glassy As30Te26Ge24Se20 was studied in r2SCAN+rVV10 (remark: a learned potential made the glass), where its volumetric mass density equals 4.92 g/cm^3.
glassy Al2O3-SrO-La2O3 (molar ratio 36.2:55.1:8.7) was studied in r2SCAN+rVV10 (remark: a learned potential made the glass), where its mass per unit volume equals 4.080 g/cm^3, its E-modulus equals 78.084 GPa, its average cation CN equals 5.317, its average distance between bonded atoms equals 2.266 Å and its formation energy E_f equals -3.288 eV atom⁻¹.